AlAuS2 (I-42d) by PBEsol -> lowest optical phonon at the zone centre (negative if imaginary) -29.78 cm⁻¹